DFT results

compound; system; functional; remark; result
tetragonal SrTiO₃; aluminum dopant on a titanium site, charge +1, spin 1, about C1 symmetry, nucleus: Al with 6 O at 1.87 to 1.94 Å, part of the defect, 1.94 Å from the atom with the most spin; r2SCAN on HSE06 geometries; "some of the distortion may be the host's own; the isotropic part lacks core polarization"; "isotropic ²⁷Al HFCC -16.0 MHz; ²⁷Al anisotropic hyperfine constant b (A∥ = a + 2b) -0.11 MHz"
amorphous Si₃N₄, surface groups: 4.3 NH₂/nm² + 4.3 NH/nm²; chlorotrimethylsilane adsorbed, 1.16 nm² cell; r2SCAN+rVV10; "one patch of a glass that a learned potential made; the slab has a lower form"; "change in the cell's dipole moment on adsorption (positive if its positive end points outward) 0.04 e Å; ZPVE contribution to the adsorption energy 0.02 eV; adsorption entropy from harmonic vibrational frequencies at 250 °C and 1 bar -152 J/(mol K)"
low-density non-crystalline InGaZnO₄ (mass density 5.53 g/cm³); O atom (bonded to 2 In and 1 Ga at 1.91 to 2.06 Å), defect-free, quenched sample 2; LAK on r2SCAN geometries; "such values missed their lab check; a learned potential made the glass"; ¹⁷O QCC (C_Q) 4.90 MHz
gaseous GeCpMe2; name: (cyclopentadienyl)dimethylgermanium; ωB97M-V//ωB97X-D3(BJ); not checked against measurements; IE_ad 5.73 eV
gas-phase ion-pair formation e⁻ + InMe2(vinyl) → InMe(vinyl)⁺ + CH3⁻ + e⁻; -; CCSD(T)//ωB97X-D3(BJ); not checked against measurements; thermochemical threshold Eth(0 K) 8.62 eV
isolated slab with 8 metal-atom layers built from bulk ferroelectric Pca21 ZrO₂ in the (011) orientation; polar axis c, with 1 × (Cl⁻ added on the positive face and H⁺ added on the negative face) per 38 Å² cell; r2SCAN+rVV10; not checked against measurements; "surface energy (mean of both faces, relative to the crystal and free HCl at 0 K) 1.25 J/m^2; formation energy relative to monoclinic P21/c bulk and gas-phase HCl at 0 K 403.1 meV per cation; parent bulk phase energy with the monoclinic (P21/c) bulk set to zero 34.8 meV per cation"
the gas-phase dissociation B2Br4 → BBr2 + BBr2; parent molecule: diboron tetrabromide; PBE0-D3(BJ)//ωB97X-D3(BJ); not checked against measurements; ΔE_diss(0 K) 4.21 eV
the gas-phase dissociative ionization e⁻ + AsO2I → AsO2 + I⁺ + 2 e⁻; -; ωB97M-V//ωB97X-D3(BJ); not checked against measurements; thermochemical threshold Eth(0 K) 11.73 eV